- AlGaIn2O6 [R3, rhombohedral], neutral In_{Al} defect, 40-atom supercell: PBEsol mean outward shift of the defect site's first shell of neighbours 0.167 Å, largest shift of a host atom 0.206 Å
- GeSb4Te4 [P-3m1, trigonal], neutral V_{Te} defect (6-fold site), 36-atom supercell: PBE mean outward shift of the defect site's first shell of neighbours -0.038 Å, largest shift of a host atom 0.198 Å
- GeSi7 [I-42m, tetragonal], neutral V_{Ge} defect, 32-atom supercell: r2SCAN mean outward shift of the defect site's first shell of neighbours -0.023 Å, largest shift of a host atom 0.071 Å
- Mo2NbW2 [I4mm, tetragonal], neutral V_{Nb} defect, 25-atom supercell: PBE mean outward shift of the defect site's first shell of neighbours -0.018 Å, largest shift of a host atom 0.021 Å
- rock salt indium(III) nitride [Fm-3m, cubic], neutral In_{N} defect, 32-atom supercell: PBEsol mean outward shift of the defect site's first shell of neighbours 0.220 Å, largest shift of a host atom 0.220 Å
- Nb3Si8Ti5 [Cmmm, orthorhombic], neutral V_{Ti} defect (site 3 of 3), 32-atom supercell: r2SCAN mean outward shift of the defect site's first shell of neighbours -0.086 Å, largest shift of a host atom 0.188 Å
- GeSiTi2 [C2/m, monoclinic], neutral V_{Ge} defect, 28-atom supercell: r2SCAN (remark: doubtful: the cell's symmetry or starting geometry may have kept it from a lower structure) mean outward shift of the defect site's first shell of neighbours -0.041 Å, largest shift of a host atom 0.210 Å
- baddeleyite (zirconium oxide), neutral V_{Zr} defect, 24-atom supercell: PBEsol mean outward shift of the defect site's first shell of neighbours 0.217 Å, largest shift of a host atom 0.754 Å